Simulation summary

amorphous InGaZnO4 of low density (5.53 g/cm³), Zn atom (bonded to 4 O at 1.97 to 2.05 Å), defect-free, quenched sample 3; r²SCAN (remark: such values missed their lab check; a learned potential made the glass); ⁶⁷Zn NMR quadrupolar coupling parameter C_Q 23.2 MHz; quadrupolar asymmetry 0.53